Simulation summary

- Heusler LiAg2In in No. 225: r2SCAN (remark: not checked against measurements) In p contribution to the projected density of states at the Fermi level 59 %
- B2 nickel monoaluminide: r2SCAN (remark: not checked against measurements) percentage Ni s character of the projected density of states at the Fermi level 3 %, Ni p contribution to the projected density of states at the Fermi level 4 %, Ni d-state weight in the summed PDOS at EF 58 %, percentage Al s character of the projected density of states at the Fermi level 5 %, Al p contribution to the projected density of states at the Fermi level 30 %
- Ru2Si in No. 62: r2SCAN (remark: not checked against measurements) percentage Si s character of the projected density of states at the Fermi level 1 %, Si p contribution to the projected density of states at the Fermi level 5 %, Si d-state weight in the summed PDOS at EF 1 %, percentage Ru s character of the projected density of states at the Fermi level 2 %, Ru p contribution to the projected density of states at the Fermi level 2 %, Ru d-state weight in the summed PDOS at EF 89 %
- Pd2In3 in No. 164: r2SCAN (remark: not checked against measurements) percentage Pd s character of the projected density of states at the Fermi level 2 %, Pd p contribution to the projected density of states at the Fermi level 3 %, Pd d-state weight in the summed PDOS at EF 29 %, percentage In s character of the projected density of states at the Fermi level 12 %, In p contribution to the projected density of states at the Fermi level 54 %, In d-state weight in the summed PDOS at EF 1 %
- Ta2Si in I4/mcm: r2SCAN (remark: not checked against measurements) percentage Ta s character of the projected density of states at the Fermi level 4 %, Ta p contribution to the projected density of states at the Fermi level 5 %, Ta d-state weight in the summed PDOS at EF 85 %, Si p contribution to the projected density of states at the Fermi level 4 %, Si d-state weight in the summed PDOS at EF 2 %
- YCo2Si2 in No. 139: r2SCAN (remark: not checked against measurements) percentage Si s character of the projected density of states at the Fermi level 2 %, Si p contribution to the projected density of states at the Fermi level 16 %, Si d-state weight in the summed PDOS at EF 1 %
- CsCl-type ScPd: r2SCAN (remark: not checked against measurements) percentage Sc s character of the projected density of states at the Fermi level 10 %, Sc p contribution to the projected density of states at the Fermi level 5 %, Sc d-state weight in the summed PDOS at EF 53 %, percentage Pd s character of the projected density of states at the Fermi level 5 %, Pd p contribution to the projected density of states at the Fermi level 8 %, Pd d-state weight in the summed PDOS at EF 18 %
- MgCu4In in No. 216: r2SCAN (remark: not checked against measurements) In p contribution to the projected density of states at the Fermi level 39 %